InMnVF₆ [No. 149], neutral F-site vacancy, 27-atom cell; HSE (remark: doubtful); calculated width of the largest electronic gap close to E_F 2.119 eV